{"compound": "AuNCO", "space_group": "Pm", "method": "evGW0@r2SCAN", "threshold energy for strong absorption (10 per micrometer) [eV]": 2.053, "reflectivity at 589 nm [%]": 25.50, "refractive index at a wavelength of 589 nm": 2.941, "k at 589 nm": 0.508, "refractive index at a wavelength of 193 nm": 1.966, "k at 193 nm": 1.685}
{"compound": "MgHfPb2O6", "space_group": "F-43m", "method": "HSE06", "threshold energy for strong absorption (10 per micrometer) [eV]": 4.542, "reflectivity at 589 nm [%]": 13.75, "refractive index at a wavelength of 589 nm": 2.179, "k at 589 nm": 0.000, "refractive index at a wavelength of 193 nm": 2.451, "k at 193 nm": 1.470}